Ni5AgCu4Sb2 (Cm) by DFT (r2SCAN) => average distance from the Sb site to its 14 nearest neighbors 2.739 angstrom